First-principles data

Formula; Symmetry; Functional; Result
ErAu2In; Fm-3m; r²SCAN; "Au–In nearest-neighbor distance 2.99 Å; Er–Au nearest-neighbor distance 2.99 Å"
Ta₂VSb; Ama2, #40; r²SCAN; "Ta–V nearest-neighbor distance 2.56 Å; smallest tantalum–tantalum separation d_min 2.61 Å; V–Sb nearest-neighbor distance 2.83 Å"
Au₂AgIn; I4̄m2, #119; r²SCAN; "Au–Ag nearest-neighbor distance 2.91 Å; Au–In nearest-neighbor distance 2.91 Å"
FrGaH3; C2/m; r²SCAN; "Ga–H nearest-neighbor distance 1.61 Å; Fr–H nearest-neighbor distance 3.12 Å"
Sc₆As₂Se₃S; C2/m, #12; r²SCAN; "Sc–S nearest-neighbor distance 2.59 Å; Sc–As nearest-neighbor distance 2.66 Å; Sc–Se nearest-neighbor distance 2.75 Å"
TaNbSe₃; P2₁/m, #11; r²SCAN; "Ta–Se nearest-neighbor distance 2.51 Å; Nb–Se nearest-neighbor distance 2.56 Å"
Sr₈In₂P; C2/m, #12; r²SCAN; "Sr–P nearest-neighbor distance 3.02 Å; Sr–In nearest-neighbor distance 3.35 Å"
Zr₆PdGe₂; P6̄2m, #189; r²SCAN; "Zr–Pd nearest-neighbor distance 2.70 Å; Zr–Ge nearest-neighbor distance 2.86 Å"
Ba2BiFeO6; Fm-3m; r²SCAN+U; "Fe–O nearest-neighbor distance 2.02 Å; Bi–O nearest-neighbor distance 2.11 Å; Ba–O nearest-neighbor distance 2.92 Å"
La₂Pt₄CuSb₃; P4̄m2, #115; r²SCAN; "Pt–Sb nearest-neighbor distance 2.58 Å; Pt–Cu nearest-neighbor distance 2.59 Å; La–Pt nearest-neighbor distance 3.45 Å"
TlCrHfSe4; P2/m; r²SCAN+rVV10; "Cr–Se nearest-neighbor distance 2.57 Å; Hf–Se nearest-neighbor distance 2.64 Å; Tl–Se nearest-neighbor distance 3.25 Å"
CuScSnS₃; Pnma, #62; r²SCAN; "Cu–S nearest-neighbor distance 2.26 Å; Sc–S nearest-neighbor distance 2.54 Å; Sn–S nearest-neighbor distance 2.87 Å"
CaMg3; Fm-3m; r²SCAN; "Ca–Mg nearest-neighbor distance 3.23 Å; smallest magnesium–magnesium separation d_min 3.23 Å"
TiMo(PO4)3; R3c; r²SCAN+U; "P–O nearest-neighbor distance 1.51 Å; Ti–O nearest-neighbor distance 1.92 Å; Mo–O nearest-neighbor distance 1.94 Å"
SrRhCu₂; R3̄m, #166; r²SCAN; "Rh–Cu nearest-neighbor distance 2.48 Å; Sr–Cu nearest-neighbor distance 2.92 Å"
BaScF₅; C2/c, #15; r²SCAN; "Sc–F nearest-neighbor distance 2.05 Å; Ba–F nearest-neighbor distance 2.65 Å"